Simulation summary

Formula, Symmetry, Functional, Formation energy per atom [eV atom⁻¹], measured
MgTe, R-3m, r²SCAN+rVV10, -0.96, "MgTe (wurtzite (B4), P63mc): formation enthalpy -208 kJ/mol (298 K)"
AuScSnSeS2, "Cmcm, No. 63", r2SCAN meta-GGA, -1.02, -